DFT results

[HSE06 on r²SCAN geometries] amorphous In-Ga-Zn-O (In:Ga:Zn = 2:1:2), In atom (bonded to 5 O; 3.11 Å from the defect) at interstitial H (charge +1; as a hydroxyl; nearest metals Zn at 2.5 Å, In at 2.6 Å, In at 2.7 Å, Zn at 2.9 Å and In at 3.1 Å) (remark: such values missed their lab check, which had only other elements; a learned potential made the glass): quadrupole coupling constant C_Q of ¹¹⁵In = 169 MHz